First-principles data

ωB97X-D3(BJ) gives the abstraction (PhEt)Ru(C4H6) + O → Ru(cyclo[C(CHCH3)CHCHCHCHCH])(CH2CHCHCH2) + OH in the gas phase (PhEt: ethylbenzene) an entropy of reaction at 298 K and 1 bar of 28.7 J/(mol K) and a ΔZPE_rxn of -14.9 kJ/mol.
ωB97X-D3(BJ) predicts that the gas-phase insertion reaction of SiHCl with BBr3 giving BBr2SiHBrCl has an entropy of reaction at 298 K and 1 bar of -152.5 J/(mol K) and a ΔZPE_rxn of 11.1 kJ/mol.
ωB97X-D3(BJ) predicts that the gas-phase abstraction Ru(cod)(CO)3 + OH → Ru(cyclo[CH2CH2CHCHCH2CHCHCH])(CO)3 + H2O (cod: 1,5-cyclooctadiene) has an entropy of reaction at 298 K and 1 bar of 14.2 J/(mol K) and a ΔZPE_rxn of -2.9 kJ/mol.
ωB97X-D3(BJ) gives the formation of Mo(CH2CHCHCH2)2(SiH2Cl)Cl from Mo(CH2CHCHCH2)2 and SiH2Cl2 by gas-phase oxidative addition an entropy of reaction at 298 K and 1 bar of -206.0 J/(mol K) and a ΔZPE_rxn of 13.5 kJ/mol.
ωB97X-D3(BJ) gives the gas-phase oxidative addition Ru(C2H5)Cp(CO) + HF → RuH(C2H5)CpF(CO) (remark: a species has a lower, rearranged form; the path may end in a higher isomer of the product) an entropy of reaction at 298 K and 1 bar of -135.7 J/(mol K) and a ΔZPE_rxn of 7.9 kJ/mol.
ωB97X-D3(BJ) gives the gas-phase protolysis IrCl(CO)3 + HN(CH3)2 → Ir(N(CH3)2)(CO)3 + HCl an entropy of reaction at 298 K and 1 bar of -30.0 J/(mol K) and a ΔZPE_rxn of -11.7 kJ/mol.
ωB97X-D3(BJ) predicts that the gas-phase ligand exchange Ti(N(CH3)2)2Cl2 + BH3 → TiH(N(CH3)2)Cl2 + BH2N(CH3)2 has an entropy of reaction at 298 K and 1 bar of 18.4 J/(mol K) and a ΔZPE_rxn of 8.4 kJ/mol.
ωB97X-D3(BJ) gives the gas-phase proton-transfer reaction SiCl3F + HF → SiCl2F2 + HCl an entropy of reaction at 298 K and 1 bar of 4.8 J/(mol K) and a ΔZPE_rxn of -3.3 kJ/mol.
ωB97X-D3(BJ) gives ReF6 + SiH2Cl2 → ReHF5 + SiHCl2F (gas-phase ligand exchange) an entropy of reaction at 298 K and 1 bar of 26.9 J/(mol K) and a ΔZPE_rxn of 3.6 kJ/mol.
ωB97X-D3(BJ) predicts that the gas-phase proton-transfer reaction Hf(CH3O)4 + CH3CH2OH → Hf(CH3CH2O)(CH3O)3 + CH3OH has an entropy of reaction at 298 K and 1 bar of 8.3 J/(mol K) and a ΔZPE_rxn of 0.2 kJ/mol.
ωB97X-D3(BJ) gives the gas-phase formation of Pt(SiCl3)Cl(CO)2 and HCl from PtCl2(CO)2 and SiHCl3 by silylation an entropy of reaction at 298 K and 1 bar of -21.7 J/(mol K) and a ΔZPE_rxn of -6.9 kJ/mol.
ωB97X-D3(BJ) predicts that the gas-phase protolysis VOCl3 + H2O2 → VO(OOH)Cl2 + HCl has an entropy of reaction at 298 K and 1 bar of -10.7 J/(mol K) and a ΔZPE_rxn of -9.1 kJ/mol.